Simulation summary

Within HSE06, the (112̄0) facet of trigonal Hf₃Co₂NiSi₃ in #156 (5.9 Å slab) is found to have a workfunction of 4.10 eV.